Simulation summary

crystal & space group & case & method & remark & bulk resistivity at room temperature [μΩ·cm] \\
\hline
orthorhombic SnLa$_3$O & Imm2, no. 44 & - & PBEsol & - & 115 \\
Sc2IrCu & Fm-3m & - & r2SCAN & - & 13 \\
orthorhombic ZrTaSi & Fmmm, no. 69 & - & PBEsol & doubtful: it relaxed to a cell whose proportions differ from the given one's by over 8% & 27 \\
WRu2Ir & P4/mmm & - & r2SCAN & - & 12 \\
trigonal Zn$_2$PdY$_3$ & P$\bar{3}$m1, no. 164 & - & r2SCAN & - & 35 \\
tetragonal TaYGe & P4/nmm, no. 129 & - & PBEsol & - & 60 \\
tetragonal AgRuTi$_4$ & P4/mmm, no. 123 & - & r2SCAN & - & 18 \\
Zr2SnN & P63/mmc & - & PBEsol & - & 16 \\
tetragonal Al$_3$Cu$_2$Ta & P4/mmm, no. 123 & - & PBEsol & - & 25 \\
ZrVInC & P-3m1 & - & r2SCAN & - & 46 \\
trigonal In$_3$Ni$_2$ & P$\bar{3}$m1, no. 164 & - & r2SCAN & - & 7 \\
TiNbGa6 & P4/mmm & on the lattice of TiNbAl6 & PBEsol & - & 21 \\
rhombohedral Al$_4$CuRh & R$\bar{3}$m, no. 166 & - & PBEsol & - & 9 \\
orthorhombic Pt$_2$Nb$_3$Ti$_3$ & Pmm2, no. 25 & - & r2SCAN & - & 26 \\
tetragonal LiIr$_3$ & P4/mmm, no. 123 & - & PBEsol & - & 10 \\